Calculated properties

## Cd$_3$ZnSe$_4$ (Amm2, #38)
r²SCAN results
unit cell dimension a: 4.242 Å
cell length b: 8.514 Å
length of lattice vector c: 12.06 Å

## Ba$_4$GeP (Fddd, #70), Sb replacing Ge, 1 out of 4
GGA-PBEsol results
unit cell dimension a: 10.93 Å
cell length b: 10.96 Å
length of lattice vector c: 15.49 Å
avg. dopant–NN distance (8 neighbors): 3.492 Å
lattice volume change on a per-atom basis: 1.060 %